Simulation summary

Within r2SCAN+rVV10, a surface O atom (bonded to Si, and to Si of the adsorbate; 0.4 Å below the adsorbate-free surface's top heavy atom) beside the adsorbed product of the step O-SiMe3* + H → O-SiMe2(CH2)* + H2 (earlier: SiMe3(NMe2) binds at O-H and loses NMe2 as HNMe2) on OH-terminated α-cristobalite SiO$_{2}$(101) bearing 4.9 single Si–OH groups per square nanometer (adsorbed at a surface density of 0.61 × 10¹⁴ per cm²) (remark: the product may have lower forms) is found to have an O–Si bond length of 1.60 Å and a r(O_surf–Si_ads) of 1.65 Å.